D1a WNi₄, (100) top surface, current in that plane and perpendicular to [001], single crystal with fully diffuse surfaces by r2SCAN + a Boltzmann size-effect model (remark: not checked against measurements; its bulk resistivity comes from a calculation that missed its lab check) => thin-film resistivity at 295 K (5 nm thick) 45.3 μΩ cm, thin-film resistivity at 295 K (10 nm thick) 38.8 μΩ cm, thin-film resistivity at 295 K (20 nm thick) 35.6 μΩ cm
Lu₂Ni₂Al (Immm), (011) top surface, current in that plane and perpendicular to [100], single crystal with fully diffuse surfaces by r2SCAN + a Boltzmann size-effect model (remark: not checked against measurements; its bulk resistivity comes from a calculation that missed its lab check) => thin-film resistivity at 295 K (5 nm thick) 43.9 μΩ cm, thin-film resistivity at 295 K (10 nm thick) 36.0 μΩ cm, thin-film resistivity at 295 K (20 nm thick) 32.1 μΩ cm